formula, space group, functional, density [g/cm³], energy above competing phases [meV/atom], cohesive energy [eV/atom]
Cs2GeI4, I4/mmm, r²SCAN+rVV10, 4.36, 14, 2.80